Calculated properties

amorphous SiO2 with an orthorhombic HfO2(100) overlayer, Si atom (bonded to 4 O at 1.59 to 1.64 Å; bonded to the added O; 0.5 Å into the amorphous SiO2 from the interface) at interstitial O (charge -2; 0.6 Å into the amorphous SiO2 from the interface) in a stack by PBEsol ΔSCF on HSE06 geometries (remark: atoms' shifts narrowly missed their lab check; one small model of the interface; the frozen core made Si's shifts 12% too large in test molecules) → core-level shift (CLS) of Si 2p from its mean binding energy inside the pristine (defect-free) amorphous SiO2 -1.71 eV, ΔE_init(Si 2p) relative to the mean binding energy inside defect-free a-SiO2 -1.19 eV, screening contribution to the Si 2p binding-energy shift with respect to the average inside the a-SiO2 without the defect -0.52 eV
gas-phase reaction TiCl3(OiPr) → TiCl3(OH) + propene by transition-state theory on ωB97M(2)//PBE0-D3(BJ) (remark: not checked against measurements) → decadic logarithm of k∞ in s⁻¹ at a temperature of 200 °C -7.1, decadic logarithm of k∞ in s⁻¹ at a temperature of 300 °C -3.4, decadic logarithm of k∞ in s⁻¹ at a temperature of 400 °C -0.8
a-InZnO (In:Zn = 1:2), O atom (bonded to 2 In and 2 Zn; 2.39 Å from the defect) at interstitial H (charge -1; as H on metal; nearest metals Zn at 1.7 Å, Zn at 1.7 Å, Zn at 1.8 Å, Zn at 2.8 Å and In at 3.2 Å) by LAK on r2SCAN geometries (remark: such values missed their lab check; a learned potential made the glass; it may ionize in a larger cell; usually not the lowest form at this charge) → ¹⁷O quadrupole coupling C_Q (eQV_zz/h) 2.04 MHz
WSi2, step edge parallel to [1-10] between (110) terraces, C11b structure, unreconstructed, one layer high, from the vicinal (2 2 -1) surface with terraces 15.6 Å wide, third lowest-energy edge termination in PBEsol at midway chemical potentials, whose least coordinated atom is W with 5 neighbours, with 1 fewer Si atom per period than the crystal and its terraces would have by RPBE on rescaled PBEsol geometries (remark: the same calculation in r2SCAN+rVV10 missed its lab check; the unreconstructed terrace may be unstable against steps) → E_step per period (μ halfway between the pure-element limits) 1523 meV, step energy per unit length at chemical potentials midway between the pure-element limits 332.2 meV/Å, E_step per period (W-rich, μ_W = μ of pure W) 1292 meV, E_step per period (Si-rich, μ_Si = μ of pure Si) 1754 meV
Ge–Ge bond cleavage in the SiGe cluster model Ge(GeH3)(SiH3)(OH)-GeH3 by F⁻ in aqueous solution, 3 further explicit waters, etchant at 1 mol/L, direct path with no adduct by LC-ωPBE-D3(BJ)/SMD//B3LYP-D4 (remark: this method missed its lab check; the change with temperature is unreliable; ωB97M-V's barriers for Ge and SiGe are far above those from measured etch rates) → lg(k/s⁻¹) per bond from Eyring theory at 80 °C and c(etchant) = 1 mol/L -10.4
α-quartz SiO2 (space group P3221), vacancy-sulfur pair (V_{Si}–S_{O}), charge -2 by DFT-r2SCAN (remark: such values missed their lab check) → initial-state O 1s core-level binding energy shift relative to the pristine crystal for an atom 1.1 Å from the defect center -2.73 eV, initial-state O 1s core-level binding energy shift relative to the pristine crystal for an atom 1.8 Å from the defect center -1.49 eV, initial-state O 1s core-level binding energy shift relative to the pristine crystal for an atom 2.4 Å from the defect center -5.01 eV, initial-state O 1s core-level binding energy shift relative to the pristine crystal for an atom 2.9 Å from the defect center -2.10 eV, initial-state O 1s core-level binding energy shift relative to the pristine crystal for an atom 3.0 Å from the defect center -2.12 eV, initial-state O 1s core-level binding energy shift relative to the pristine crystal for an atom 3.2 Å from the defect center -1.73 eV
aqueous cleavage of the Si-Si bond of SiH2(OH)-SiH2CH3 (a cluster model of carbon-doped silicon) by OH⁻, 3 further explicit waters, etchant at 1 mol/L, associative path by PBE0-D3(BJ)/SMD//B3LYP-D4 (remark: this method missed its lab check) → Gibbs energy change ΔG for forming the prereaction complex from the separated reactants at 25 °C -12.0 kJ/mol, first transition-state free energy referenced to the reactants at infinite separation (silicon–oxygen bond formation, 25 °C) 46.6 kJ/mol, ΔG(separated reactants → intermediate adduct) at 25 °C 23.0 kJ/mol, Gibbs free energy of TS2 (Si–Si cleavage and H transfer) relative to the separated reactants at 25 °C 55.8 kJ/mol, Gibbs free energy of the product complex relative to the separated reactants at 25 °C -95.9 kJ/mol
CoSi2 (space group Fm-3m), unsupported 0.75-nm-thick nanosheet with (110) faces, made, 4 atomic layers, with 5 F atoms/nm² adsorbed in an ordered layer on the top face, 300 K, current along [1-10] by RPBE on rescaled r2SCAN geometries (remark: not checked against measurements) → Sharvin conductance per unit width with E_F shifted by -0.2 eV 5.42 G₀/nm, Sharvin conductance per unit width with E_F shifted by -0.1 eV 5.20 G₀/nm, Sharvin conductance per unit width with E_F shifted by +0.1 eV 5.56 G₀/nm, Sharvin conductance per unit width with E_F shifted by +0.2 eV 5.26 G₀/nm
dissociation of adsorbed Hacac into adsorbed acac and H on Mo(110), Hacac: acetylacetone (enol), acac: acetylacetonate by r2SCAN+rVV10//rev-vdW-DF2 (remark: not checked against measurements) → reaction energy with each species adsorbed separately -1.29 eV
TiCl4/TiSi(210) (Si termination, lattice parameters b < c < a) by rev-vdW-DF2 (remark: this method missed its lab check on binding energies) → ΔG of adsorption at 200 °C and a pressure of 10 Pa, harmonic adsorbate model -1.06 eV, ΔG of adsorption at 300 °C and a pressure of 10 Pa, harmonic adsorbate model -0.79 eV, ΔG of adsorption at 400 °C and a pressure of 10 Pa, harmonic adsorbate model -0.52 eV
the transition state of the gas-phase protolysis MoO2F2 + HCl → MoO2ClF + HF, singlet path by ωB97X-D3(BJ) → imag. freq. (abs. value) 547 cm⁻¹, Hirshfeld charge of the first reactant fragment -0.04 e
NbSi2 (space group P6222), stoichiometric crystal by RPBE + transition-state theory with r2SCAN vibrations (remark: the same calculation in r2SCAN missed its lab check on diffusion in compounds; a lower path may exist) → activation energy for net-transport (non-tracer) diffusion of Nb in the basal plane at 300 °C 6.16 eV, common logarithm of the basal-plane net-transport diffusivity (not the tracer value) of niobium in cm²/s at 100 °C -83.0, common logarithm of the basal-plane net-transport diffusivity (not the tracer value) of niobium in cm²/s at 300 °C -54.0, common logarithm of the basal-plane net-transport diffusivity (not the tracer value) of niobium in cm²/s at 400 °C -45.9
HfRh3 (space group Pm-3m) by TASK (remark: not checked against measurements) → ρ₀ × λ, isotropic constant electron mean free path 7.25 ×10⁻¹⁶ Ω m²
protolysis reaction TiBr4(g) + (CH3)3CNH2(g) → Ti((CH3)3CNH)Br3(g) + HBr(g) by PW6B95-D3(BJ)//ωB97X-D3(BJ) (remark: the same calculation in ωB97M-V missed its lab check on transition metals' reaction enthalpies) → enthalpy change of the reaction at 298 K 38.0 kJ/mol
InGaZnO4 in the amorphous phase, O atom (bonded to 2 Ga and 1 Zn; to 1 In, 2 Ga and 1 Zn without the defect; 3.25 Å from the defect) at an O vacancy holding two H (charge +2; as one H on metal and a hydroxyl; the missing O was bonded to 2 Ga and 1 Zn; nearest metals Ga at 1.8 Å, Ga at 1.9 Å, Zn at 2.5 Å, Zn at 3.9 Å and Ga at 3.9 Å) by DFT-r2SCAN (remark: not checked against measurements; a learned potential made the glass; without the cell's charged background, about 0.2 eV higher per unit of positive charge; with the core hole its sign may differ) → O 1s binding energy shift without final-state effects, relative to the O average in the defect-free film 0.12 eV, O 1s binding energy shift in the initial-state approximation, relative to the same atom without the defect -0.63 eV
the reaction Rh(CH3C(O)CHC(CH2)O)(C2H4)2* → Rh(C2H4)2* + CH3C(O)CHC(CH2)O* on Rh(211) by harmonic transition-state theory on RPBE//rev-vdW-DF2 → decadic logarithm of the forward rate coefficient in s⁻¹ at 200 °C 6.0, decadic logarithm of the forward rate coefficient in s⁻¹ at 300 °C 7.3, decadic logarithm of the forward rate coefficient in s⁻¹ at 400 °C 8.3